Q: What does PBEsol on r²SCAN geometries give for the recoil ejection of H2O from the surface of initially bare amorphous HfO2, then modified (added HCl: 7.5 per nm²) (kick along the outward normal to the group H2O as a whole, which has no covalent bonds to the surface and whose O lies 0.14 Å below the highest atom, 1.19 nm² cell at 0 K) (remark: not checked against measurements; a learned potential made the glass)?
A: The E_removal (neutral H2O to infinite separation, unrelaxed) is 0.74 eV.

Q: What does HSE06 on r²SCAN geometries give for the recoil ejection of SiBr from the surface of Si(100)-(2×1), with one H on each dimer atom, then modified (H replaced by Br: 6.8 per nm²) (kick along the outward normal to the group SiBr as a whole, which has 3 Si-Si bonds to the surface and whose Si lies 2.10 Å below the highest atom, 1.18 nm² cell at 0 K) (remark: the same calculation in r2SCAN missed its lab check on differences between elements' cohesive energies)?
A: The E_removal (neutral SiBr to infinite separation, unrelaxed) is 6.18 eV.